Computed values

Crystal, Space group, Theory, Calculated least direct gap [eV]
CsBaAs, P4/nmm, r²SCAN, 1.24